Computed values

formula  space group  system  method  remark  harmonic average of the effective mass of holes over crystal directions [m₀]
monoclinic C12H8AgN5O3  C2, no. 5  at 1 GPa  HISS  doubtful  4.434